| crystal | space group | system | theory | remark | result |
|---|---|---|---|---|---|
| BeCN2 | I-4m2, #119 | - | DFT-LDA | - | elastic stiffness constant C33 498.3 GPa; elastic stiffness constant C44 4.79 GPa; Poisson's ratio (Hill) 0.382 |
| LuCu2GaS4 | I-4, #82 | - | DFT (PBEsol) | - | formation energy from the elements -0.89 eV/atom |
| In5Sb3Se3 | Pmm2 | - | HSE06 hybrid DFT | - | mean atomic volume 34.5 Å3/atom |
| ordered Hf1.5Zr0.5Sn | P-4m2, #115 | - | HSE06 hybrid DFT | - | mean density of states in a window of roughly ±0.2 eV centred on EF 0.559 states/eV per atom |
| BaLu2S4 | Fd-3m, #227 | - | MACE-MPA-0 (machine-learned potential) | without LO-TO splitting | highest optical phonon frequency at Γ 320 cm-1 |
| ordered TlCd0.5Zn0.5F3 | P4/mmm, #123 | -1.2% (001) biaxial strain | DFT (PBEsol) | - | mean high-frequency relative permittivity 3.416; static refractive index n(0) averaged over directions 1.848; optical birefringence (extraordinary minus ordinary) -0.004 |
| TiTa2Sb | P42/mmc, #131 | lattice fixed to that of TiV2Sb | DFT (PBEsol) | - | electrical resistivity at 300 K 57.7 μΩ-cm |
| NaMgTeI | P3m1, #156 | - | HSE06 hybrid DFT | doubtful: it includes the strain energy of another functional's geometry | formation energy from the elements -1.20 eV/atom |
| ordered VSeBr0.75Cl0.25 | Cm, #8 | - | HSE06+D3(BJ) | - | hole effective mass (harmonic mean over directions) 0.843 m₀; maximum site-projected spin moment 2.022 μB |
| Li3Lu2ScSe6 | P-31m | - | r2SCAN meta-GGA | - | static dielectric constant κ 19.0 |
| NbIrCo | P63/mmc | +3.6% uniaxial strain along [11-20] | DFT (PBEsol) | - | lowest zone-center optical phonon frequency (negative if imaginary) 78.16 cm-1 |
| Ni3Si | Pm-3m, #221 | +1% [110] uniaxial strain | HSE06 hybrid DFT | - | mean atomic volume 10.4 Å3/atom |